{"compound": "Ru at the Σ9 symmetric tilt GB in fcc Ir with boundary plane (114) and tilt axis [1-10]", "system": "on Ir sites, solute coverage 0.8 atoms/nm²", "method": "r2SCAN + Landauer transport", "remark": "this method missed its lab check on pure metals' clean boundaries; a lower structure may exist; the solute hardly binds there; the solute's site lies off the boundary plane; may not be converged", "additional specific resistance due to the solute [fΩ m²]": 0, "resistance-area product [fΩ m²]": 0.550, "mean electron reflection probability [%]": 52.9, "Landauer conductance divided by cross-sectional area [×10¹⁵ S/m²]": 0.9621}
{"compound": "Cu at the Σ5 (310)[001] symmetric tilt grain boundary in bcc W", "system": "on W sites, solute coverage 6.3 atoms/nm²", "method": "r2SCAN + Landauer transport", "remark": "this method missed its lab check on pure metals' clean boundaries; the solute changed the boundary's structure; the functionals differ widely on the added resistance; may not be converged", "additional specific resistance due to the solute [fΩ m²]": 0.17, "resistance-area product [fΩ m²]": 1.31, "mean electron reflection probability [%]": 53.2, "Landauer conductance divided by cross-sectional area [×10¹⁵ S/m²]": 0.4068}
{"compound": "symmetric Σ7 (321)[-111] tilt grain boundary in RuAl (CsCl structure) decorated with Mn on Ru sites", "system": "with 1.0 solute atoms per square nanometre", "method": "r2SCAN + Landauer transport", "remark": "this method missed its lab check on pure metals' clean boundaries; what a magnetic solute adds depends strongly on the functional; may not be converged", "additional specific resistance due to the solute [fΩ m²]": -0.010, "resistance-area product [fΩ m²]": 1.10, "mean electron reflection probability [%]": 60.1, "Landauer conductance divided by cross-sectional area [×10¹⁵ S/m²]": 0.5447}
{"compound": "Ta-for-Ti substitution at the (113) twin boundary of C54-TiSi2", "system": "2.79 solute atoms per nm², axes named a < b < c", "method": "PBEsol + Landauer transport", "remark": "the same calculation in r2SCAN missed its lab check on pure metals' clean boundaries; the solute hardly binds there; the solute's site lies off the boundary plane; may not be converged", "additional specific resistance due to the solute [fΩ m²]": 0.25, "resistance-area product [fΩ m²]": 1.91, "mean electron reflection probability [%]": 53.4, "Landauer conductance divided by cross-sectional area [×10¹⁵ S/m²]": 0.2797}